Computed values

Crystal	Case	Theory	Remark	Result
amorphous Al2O3 with 7.2 OH/nm²	reaction tBuCOOH → O2CtBu* + H* (by O-H scission; tBuCOOH = pivalic acid), 1.11 nm² surface unit cell, gas-phase pressure of 10 Pa	transition-state theory on optB88-vdW//r2SCAN+rVV10	r2SCAN+rVV10 missed its lab check on sticking probabilities; includes a surface proton's move; one patch of a glass that a learned potential made; the slab has a lower form; with estimated vibrations	log10 of the rate constant from the adsorbed state in s⁻¹ at 250 °C 9.7
amorphous HfO2 with 6.7 OH per nm²	reaction O-H* + HfI4 → O-HfI3* + HI at a full inhibitor layer of ethanol (bound by EtOH + OH* → C2H5O* + H2O; 5.9 per nm²), 1.19 nm² cell, gas at 10 Pa	transition-state theory on optB88-vdW//r2SCAN+rVV10	not checked against measurements; a lower path may exist; an unconfirmed saddle; one patch of a glass that a learned potential made; with estimated vibrations	log10 of the rate constant from the adsorbed state in s⁻¹ at 250 °C 2.2
bare W(110) slab	reaction triazole → C2H2N3* + H* (by N-H scission; triazole = 1,2,4-triazole), 1.13 nm² surface unit cell, gas-phase pressure of 10 Pa	transition-state theory on rev-vdW-DF2//r2SCAN+rVV10	this method missed its lab check on sticking probabilities; with estimated vibrations	log10 of the rate constant from the adsorbed state in s⁻¹ at 250 °C 3.8
β-Si3N4(0001) surface with OH and NH densities of 6.0 and 6.0 nm⁻², respectively	reaction O-H* + HfCp(NMe2)3 → O-Hf(NMe2)3* + CpH (HfCp(NMe2)3 = (cyclopentadienyl)tris(dimethylamido)hafnium), 1.50 nm² surface unit cell, gas-phase pressure of 10 Pa	transition-state theory on optB88-vdW//r2SCAN+rVV10	r2SCAN+rVV10 missed its lab check on sticking probabilities; an approximate top, which may be no true saddle; the slab has a lower form; with estimated vibrations	log10 of the rate constant from the adsorbed state in s⁻¹ at 250 °C 2.2
bare Cu(111)	reaction Hf(OtBu)4 → Hf(OtBu)3* + OtBu* (Hf(OtBu)4 = tetrakis(tert-butoxo)hafnium) at a full inhibitor layer of 3-hexyne (bound by hexyne → C6H9* + ½ H2; 2.7 per nm²), 1.48 nm² cell, gas at 10 Pa	transition-state theory on optB88-vdW//r2SCAN+rVV10	not checked against measurements; a higher saddle may lie on the way; an unconfirmed saddle; with estimated vibrations	log10 of the rate constant from the adsorbed state in s⁻¹ at 250 °C -20.8
amorphous SiO2 with 4.1 OH/nm²	reaction O-H* + WF6 → O-WF5* + HF at a full inhibitor layer of (dimethylamino)trimethylsilane (bound by SiMe3(NMe2) + H* → SiC3H9* + C2H7N; 2.8 per nm²), 1.45 nm² surface unit cell, gas-phase pressure of 10 Pa	transition-state theory on ωB97M-V//r2SCAN+rVV10	not checked against measurements; one patch of a glass that a learned potential made; the slab has a lower form; with estimated vibrations	log10 of the rate constant from the adsorbed state in s⁻¹ at 400 °C -2.7
bare Ru(0001) slab	reaction RuO4 → RuO3* + O* at a full inhibitor layer of benzenethiol (bound by PhSH → C6H5* + S* + ½ H2; 1.9 per nm²), 1.57 nm² surface unit cell, gas-phase pressure of 10 Pa	transition-state theory on rev-vdW-DF2//r2SCAN+rVV10	not checked against measurements; with estimated vibrations	log10 of the rate constant from the adsorbed state in s⁻¹ at 250 °C 12.8; log10 of the reactive sticking coefficient at 250 °C 0.0
Si(110), with one H on each top Si atom	reaction SiH3Me → SiH2Me* + H* (opening one of the surface's Si-Si bonds; SiH3Me = methylsilane), 1.25 nm² cell, gas at 10 Pa	transition-state theory on ωB97M-V//r2SCAN+rVV10	r2SCAN+rVV10 missed its lab check on sticking probabilities; with estimated vibrations	log10 of the rate constant from the adsorbed state in s⁻¹ at 250 °C -16.3
hydroxylated monoclinic ZrO2(-111) with 4.5 bridging OH nm⁻²	reaction O-H* + Hf(MeCp)2Me2 → O-Hf(MeCp)Me2* + MeCpH (Hf(MeCp)2Me2 = dimethylbis(methylcyclopentadienyl)hafnium), 1.33 nm² surface unit cell, gas-phase pressure of 10 Pa	transition-state theory on ωB97M-V//r2SCAN+rVV10	r2SCAN+rVV10 missed its lab check on sticking probabilities; a lower path may exist; with estimated vibrations	log10 of the rate constant from the adsorbed state in s⁻¹ at 250 °C -0.8
amorphous TiO2 with 4.1 OH per nm²	reaction Ti(NMe2)4 → Ti(NMe2)3* + NMe2* (Ti(NMe2)4 = tetrakis(dimethylamido)titanium), 1.46 nm² cell, gas at 10 Pa	transition-state theory on rev-vdW-DF2//r2SCAN+rVV10	this method missed its lab check on sticking probabilities; a higher saddle may lie on the way; one patch of a glass that a learned potential made; with estimated vibrations	log10 of the rate constant from the adsorbed state in s⁻¹ at 250 °C 11.4